Calculated properties

PBEsol gives tetragonal WRh$_{4}$ [I4/m, #87] a density of states within about 0.2 eV of the Fermi level of 1.170 states/eV per atom, a shear modulus (Hill average) of 156.0 GPa, a Young's modulus (Hill average) of 400.4 GPa, an elastic constant C11 of 494.7 GPa, an elastic constant C12 of 186.3 GPa and an elastic constant C13 of 239.7 GPa.

r²SCAN predicts that monoclinic HgZn$_{2}$CdSSe$_{3}$ [Cm, #8] ((001)-plane biaxial strain: -0.75%) has a lowest optical phonon at the zone centre (negative if imaginary) of 23.36 cm⁻¹.

PBEsol predicts that Cd2AgSn [F-43m] has a volume of 21.5 Å³ per atom.

PBEsol predicts that Hg2As3Br [C2/c] has a lowest optical phonon at the zone centre (negative if imaginary) of 25.59 cm⁻¹, a mean lattice thermal conductivity at 300 K of 0.653 W/(m K) and a mean lattice thermal conductivity at 300 K with a single isotope of each element of 0.653 W/(m K).

SevenNet-l3i5 (machine-learned potential) gives orthorhombic HfRhPtPd [Pmmm, #47] a bulk modulus of 207 GPa.

r²SCAN predicts that trigonal Ga$_{2}$AlN$_{2}$As [P3m1, #156] (remark: without LO-TO splitting) has a highest zone-center phonon frequency of 712 cm⁻¹.

Stillinger-Weber (force field) predicts that orthorhombic CdZn$_{3}$Te$_{3}$Se [Pmm2, #25] has a transverse speed of sound in a polycrystal of 2.074 km/s and an elastic Debye temperature of 227.2 K.

EAM (force field) predicts that TaPd2Ni [P4/mmm] (remark: doubtful: it relaxed to a cell whose proportions differ from the given one's by over 8%) has a lowest optical phonon at the zone centre (negative if imaginary) of 100.6 cm⁻¹.

PBEsol predicts that tetragonal LaAuGa$_{3}$ [I4mm, #107] has a resistivity times mean free path, ρλ (along c) of 23.53 10⁻¹⁶ Ω m².

HSE06 gives ZrCoZnIn [F-43m] a calculated band gap of 0.17 eV.

PBEsol gives orthorhombic PbZnSnTe$_{3}$ [Imm2, #44] a density of 7.395 g/cm³, a mean distance to the nearest neighbour of 2.953 Å, a lattice constant a of 4.286 Å, a lattice constant b of 6.241 Å, a lattice constant c of 13.00 Å and a mean distance from the Zn site to its 6 nearest neighbours of 2.940 Å.

PBEsol gives hexagonal NbRu$_{7}$ [P-6m2, #187] a bulk modulus of 313 GPa.

PBEsol predicts that ScPdAs [F-43m] has a calculated smallest direct gap of 0.652 eV.

HSE06 predicts that Ba4N2Se [Cmcm] has a calculated smallest direct gap of 1.002 eV.

rev-vdW-DF2 gives Ti2WNbRu4 [P4/mmm] a density of states within about 0.2 eV of the Fermi level of 1.363 states/eV per atom.

r²SCAN gives trigonal TlCdInI$_{6}$ [P312, #149] a formation energy of -0.83 eV per atom.